Simulation summary

Q: What does r2SCAN give for MnFe<sub>2</sub>Si (P4/mmm, No. 123) (spins parallel)?
A: The near-Fermi-level density of states (DOS, window half-width ≈ 0.4 eV) is 0.507 states/eV per atom, the DOS spin polarization near E<sub>F</sub> is 75.70 % and the maximum local spin moment is 3.041 μ_B.

Task: estimate the PBEsol result for Ti2Cr2C3 (R-3m) (on the lattice of Ti2Mo2C3).
Answer: computed band-gap energy 0.00 eV

Q: What does r2SCAN give for Cu<sub>4</sub>Al<sub>2</sub>InBS<sub>8</sub> (C2, No. 5)?
A: The shortest Cu–neighbor distance in the first coordination shell is 2.268 angstrom and the longest Cu bond length in the first coordination shell is 2.409 angstrom.

Task: estimate the MACE-MPA-0 (machine-learned potential) result for Mg<sub>4</sub>Ge<sub>3</sub>Se<sub>5</sub>Te<sub>2</sub> (R3m, No. 160) (-3% biaxial strain in the (0001) plane, other dimensions held).
Answer: strain energy per atom 18.45 meV atom⁻¹ and mean biaxial stress (tension positive) -4.467 GPa

Q: What does MS0 give for Hg<sub>3</sub>S<sub>2</sub>Se (P6<sub>3</sub>mc, No. 186)?
A: The average volume per atom is 27.1 Å^3/atom.

Task: estimate the HSE06 result for ZrTiGe<sub>2</sub>Se<sub>2</sub> (P4mm, No. 99).
Answer: computed band-gap energy 0.00 eV

Q: What does LDA (VWN) give for Hf3Fe (Pnma)?
A: The near-Fermi-level density of states (DOS, window half-width ≈ 0.4 eV) is 1.070 states/eV per atom.

Task: estimate the PBEsol result for Ti<sub>8</sub>AgAuIn<sub>6</sub> (I4/mmm, No. 139).
Answer: formation enthalpy -0.22 eV/atom

Q: What does PBEsol give for FeS<sub>2</sub>I (C2/m, No. 12)?
A: The ⟨d<sub>NN</sub>⟩ (S site, 4-fold coordination) is 2.362 angstrom.

Q: What does LDA give for AgScSe<sub>2</sub> (P3m1, No. 156) (on the lattice of AgAlSe2)?
A: The effective mass of electrons is 0.58 mₑ.

Q: What does r2SCAN give for ZrIr<sub>2</sub>Pt (P4/mmm, No. 123)?
A: The B<sub>0</sub> is 277 GPa.

Task: estimate the HSE06 result for SrPbBi<sub>2</sub> (P4/mmm, No. 123) (remark: without LO-TO splitting).
Answer: maximum zone-center phonon frequency (no LO-TO splitting) 121 1/cm

Q: What does r2SCAN give for Nb<sub>2</sub>Mn<sub>3</sub>Al (P4/mmm, No. 123)?
A: The formation enthalpy is -0.07 eV/atom.

Task: estimate the PBEsol result for Cd<sub>2</sub>Mn<sub>2</sub>SSe<sub>3</sub> (P1, No. 1) (+1.2% uniaxial strain along [001]).
Answer: magnetization M 0.00 μB per atom

Task: estimate the r2SCAN result for FeSn<sub>4</sub> (P4/mcc, No. 124) (+1% biaxial strain in the (001) plane) (remark: doubtful).
Answer: computed band-gap energy 0.00 eV

Task: estimate the PBEsol result for ZrCo<sub>2</sub>Al (Pm-3m, No. 221).
Answer: density ρ 7.236 g cm⁻³, mean NN distance 2.554 angstrom and length of lattice vector a 6.006 angstrom

Task: estimate the HSE06 result for Hg<sub>2</sub>Mg<sub>3</sub>SSe<sub>4</sub> (R3m, No. 160).
Answer: computed minimum direct energy gap 1.063 eV

Q: What does PET-OMAD-S (machine-learned potential) give for Ta8Cd (I4/mmm)?
A: The average volume per atom is 17.9 Å^3/atom.

Task: estimate the r2SCAN result for Ir<sub>3</sub>CuAl<sub>6</sub> (P3m1, No. 156) (+2% biaxial strain in the (0001) plane).
Answer: length of lattice vector a 4.247 angstrom, length of lattice vector c 10.12 angstrom, density ρ 8.426 g cm⁻³, mean NN distance 2.492 angstrom, shortest Al–neighbor distance in the first coordination shell 2.423 angstrom and longest Al bond length in the first coordination shell 3.214 angstrom

Task: estimate the WC result for FeGa<sub>4</sub>Al (I4/mcm, No. 140) (+3% uniaxial strain along [110]).
Answer: magnetization M 0.08 μB per atom

Q: What does PBEsol give for CrRh<sub>4</sub> (I4/m, No. 87)?
A: The average volume per atom is 13.2 Å^3/atom.

Q: What does HSE06 give for RbMgBiCl<sub>6</sub> (P312, No. 149) (at 3 GPa)?
A: The length of lattice vector a is 6.769 angstrom, the length of lattice vector c is 6.362 angstrom, the density ρ is 3.496 g cm⁻³ and the mean NN distance is 2.568 angstrom.

Task: estimate the HISS result for HoCo3B2 (P6/mmm).
Answer: computed band-gap energy 0.00 eV

Task: estimate the PBEsol result for MoMnNi2 (I4/mmm).
Answer: B<sub>0</sub> 237 GPa

Q: What does PET-OMAD-S (machine-learned potential) give for LiInGa<sub>4</sub>Se<sub>8</sub> (P-42m, No. 111)?
A: The B<sub>0</sub> is 33 GPa.

Q: What does HSE06 give for Ta<sub>3</sub>SnC<sub>4</sub> (Pm, No. 6)?
A: The near-Fermi-level density of states (DOS, window half-width ≈ 0.2 eV) is 0.308 states/eV per atom.

Q: What does optB88-vdW give for MgCoIrSn (F-43m)?
A: The near-Fermi-level density of states (DOS, window half-width ≈ 0.2 eV) is 0.497 states/eV per atom, the Fermi velocity averaged over the Fermi surface is 4.003 10⁵ m/s, the DOS spin polarization near E<sub>F</sub> is 42.73 % and the maximum local spin moment is 0.441 μ_B.

Q: What does PBEsol give for RbCoGaF<sub>6</sub> (P-31m, No. 162)?
A: The magnetization M is 0.36 μB per atom.

Task: estimate the PET-OMat-S (machine-learned potential) result for NiCuIn (Imma) (at 4.5 GPa).
Answer: average volume per atom 14.1 Å^3/atom

Task: estimate the LDA result for Na<sub>2</sub>CdBr<sub>4</sub> (Cmmm, No. 65) (-0.75% uniaxial strain along [001]).
Answer: average volume per atom 26.8 Å^3/atom

Q: What does BEEF-vdW give for AlCo<sub>3</sub>Ag (R3m, No. 160)?
A: The near-Fermi-level density of states (DOS, window half-width ≈ 0.2 eV) is 0.944 states/eV per atom, the DOS spin polarization near E<sub>F</sub> is -60.38 % and the maximum local spin moment is 1.802 μ_B.

Q: What does HSE06 give for MgCd<sub>5</sub>Se<sub>2</sub>Te<sub>4</sub> (P3m1, No. 156)?
A: The computed band-gap energy is 1.28 eV.